Simulation summary

compound	space group	method	ΔHf [eV atom⁻¹]
Co4Ce2GeP3	P-4m2	DFT-r2SCAN	-0.89
NbPuO4	C2/c	r²SCAN+U	-3.37
AgPtLa	Pnma	DFT-r2SCAN	-0.85
Rb3PbIn3O8	R-3m	DFT-r2SCAN	-1.63